MgHg3Te4 (space group #38), cell parameters taken from CdHg3Te4
functional: PET-OMat-S (machine-learned potential)
remark: without LO-TO splitting
highest optical phonon frequency at Γ: 229 cm⁻¹

In2Al2P3As (space group R3m), +2% uniaxial strain along [0001], other dimensions held
functional: r2SCAN
remark: without LO-TO splitting
highest optical phonon frequency at Γ: 429 cm⁻¹

FrRb2Ag3As2 (space group #166), cell parameters taken from FrRb2Ag3Sb2
functional: PBEsol
remark: without LO-TO splitting
highest optical phonon frequency at Γ: 219 cm⁻¹

K2TaNb5O16 (space group #1)
functional: PBEsol
remark: doubtful: the cell isn't fully relaxed; without LO-TO splitting
highest optical phonon frequency at Γ: 889 cm⁻¹

In6PAs4Sb (space group #25)
functional: PET-OMAD-S (machine-learned potential)
remark: without LO-TO splitting
highest optical phonon frequency at Γ: 296 cm⁻¹

ZrRuRhGa (space group F-43m)
functional: SevenNet-l3i5 (machine-learned potential)
remark: without LO-TO splitting
highest optical phonon frequency at Γ: 178 cm⁻¹

HfTiRu2 (space group Fm-3m)
functional: SevenNet-0 (machine-learned potential)
remark: without LO-TO splitting
highest optical phonon frequency at Γ: 171 cm⁻¹

SrCaNCl (space group #160)
functional: PET-MAD-S 1.6 (machine-learned potential)
remark: without LO-TO splitting
highest optical phonon frequency at Γ: 404 cm⁻¹

AgPbSeF (space group #129), under biaxial strain of -1% in the (001) plane
functional: r2SCAN
remark: without LO-TO splitting
highest optical phonon frequency at Γ: 258 cm⁻¹

B2 CoGa (space group #221), +2% strain applied along the [001] axis
functional: PBEsol
remark: without LO-TO splitting
highest optical phonon frequency at Γ: 246 cm⁻¹

K2AgIrCl6 (space group #164), uniaxially strained by +1% along [1-100], zero transverse strain
functional: Hartree-Fock
remark: without LO-TO splitting
highest optical phonon frequency at Γ: 315 cm⁻¹

Zr2AlC (space group #194), cell parameters taken from Nb2AlC
functional: r2SCAN
remark: without LO-TO splitting
highest optical phonon frequency at Γ: 663 cm⁻¹

GaScAl2N4 (space group Cm)
functional: PBEsol
remark: without LO-TO splitting
highest optical phonon frequency at Γ: 709 cm⁻¹

NaMgP (space group R-3m)
functional: PBEsol
remark: without LO-TO splitting
highest optical phonon frequency at Γ: 322 cm⁻¹

Ti5VAl2C4 (space group #164)
functional: MACE-MPA-0 (machine-learned potential)
remark: without LO-TO splitting
highest optical phonon frequency at Γ: 666 cm⁻¹

FeAu5 (space group Cmmm)
functional: PET-OMat-S (machine-learned potential)
remark: without LO-TO splitting
highest optical phonon frequency at Γ: 150 cm⁻¹